Simulation summary

Task: estimate the rev-vdW-DF2 result for the band of the up-and-down vibration of H bonded to three Ru (mixed with the in-plane vibration of H bonded to three Ru; 3 modes per cell) at the reacting site after the step SiH3* → SiH2* + H* (earlier: SiH4 dissociates at its bond to H) on bare ruthenium (0001) substrate (cell area 1.0 nm²) (remark: not checked against measurements; other bonds also changed, which the equation doesn't show; the product may have lower forms).
Answer: IR intensity per cell from the dynamic dipole normal to the surface 0.0 km/mol

Q: What does r²SCAN+rVV10 give for the band of the symmetric stretch of H bonded to B and Mo (mixed with the antisymmetric stretch of H bonded to B and Mo; the highest in wavenumber of 3 such; one mode per cell) at the reacting site after the step BH3 → BH2* + H* on bare molybdenum (110) substrate (cell area 1.1 nm²) (remark: not checked against measurements; the product may have lower forms)?
A: The IR intensity per cell from the dynamic dipole normal to the surface is 0.0 km/mol.

Task: estimate the rev-vdW-DF2 result for the band of the rock of CH3 bonded to Si (mixed with the antisymmetric Si-C stretch of CH3 bonded to Si; the 2nd highest in wavenumber of 3 such; one mode per cell) at the reacting site after the step SiMe3Cl → SiMe3* + Cl* on clean Si(100)-p(2×2) with buckled dimers (cell area 1.2 nm²) (remark: not checked against measurements; the product may have lower forms).
Answer: IR intensity per cell from the dynamic dipole normal to the surface 0.8 km/mol

Q: What does rev-vdW-DF2 give for the band of the Hf-O stretch of OH bonded to Hf and In (one mode per cell) at the reacting site before the step O-HfCl3* + H2O → O-HfCl2(OH)* + HCl (earlier: HfCl4 binds at O-H and loses Cl as HCl) on amorphous InGaZnO4 with a surface OH density of 6.9 nm⁻² (cell area 1.2 nm²) (remark: not checked against measurements; one small patch, and a learned potential made the glass; other bonds also changed, which the equation doesn't show)?
A: The IR intensity per cell from the dynamic dipole normal to the surface is 1.4 km/mol.

Task: estimate the rev-vdW-DF2 result for the band of the bend of SH bonded to Ge (2 modes per cell) at the reacting site before the step S-H* + MoO2Cl2 → S-MoO2Cl* + HCl on germanium (100)-(2×1) surface with one SH group and one hydrogen atom per dimer and the groups lined up on one side of the row (cell area 1.3 nm²) (remark: not checked against measurements).
Answer: IR intensity per cell from the dynamic dipole normal to the surface 1.5 km/mol

Q: What does r²SCAN+rVV10 give for the band of the bend of CH bonded to two C and Ir (the 2nd highest in wavenumber of 8 such; 2 modes per cell) at the reacting site after the step O-H* + Ir(EtCp)(cod) → O-Ir(cod)* + EtCpH (cod = 1,5-cyclooctadiene) on SiO2(101) (α-cristobalite, 4.9 single silanols/nm²) (cell area 1.6 nm²) (remark: not checked against measurements; the product may have lower forms)?
A: The IR intensity per cell from the dynamic dipole normal to the surface is 0.0 km/mol.

Q: What does rev-vdW-DF2 give for the band of the symmetric Hf-F stretch of F bonded to two Hf (one mode per cell) on amorphous HfO2 slab bearing 6.7 F atoms per nm² of surface (cell area 1.2 nm²) (remark: not checked against measurements; one small patch, and a learned potential made the glass)?
A: The IR intensity per cell from the dynamic dipole normal to the surface is 6.5 km/mol.

Task: estimate the r²SCAN+rVV10 result for the band of the Si-N stretch of NH2 bonded to Hf and Si (2 modes per cell) at the reacting site after the step N-HfCl(NH2)2* + NH3 → N-Hf(NH2)3* + HCl (earlier: HfCl4 binds at N-H and loses Cl as HCl, then NH3 replaces the grafted group's Cl with NH2, releasing HCl (twice)) on (0001)-oriented β-Si3N4 with 6.0 NH2 and 6.0 NH surface species per nm² (cell area 1.5 nm²) (remark: not checked against measurements; the product may have lower forms; less sure, as it couples to atoms that were held).
Answer: IR intensity per cell from the dynamic dipole normal to the surface 14 km/mol